DFT results

La2CeAu2Zn2Si4 (space group Immm)
functional: r2SCAN
asymmetry parameter of the electric field gradient at La: 0.68
highest La NQR frequency: 3.95 MHz
electric field gradient (EFG) V_zz at gold nuclei: 29.7 ×10²¹ V/m²
asymmetry parameter of the electric field gradient at Au: 0.21

La₂Ir₄ZnGa₃ (space group P4̄m2, No. 115)
functional: r2SCAN
asymmetry parameter of the electric field gradient at La: 0.91

RbGdHgSe3 (space group Cmcm)
functional: r²SCAN+rVV10
asymmetry parameter of the electric field gradient at Rb: 0.27
asymmetry parameter of the electric field gradient at Gd: 0.16

W2FePt (space group P4/mmm)
functional: r2SCAN
asymmetry parameter of the electric field gradient at W: 0.08
electric field gradient (EFG) V_zz at platinum nuclei: -19.1 ×10²¹ V/m²
asymmetry parameter of the electric field gradient at Pt: 0.00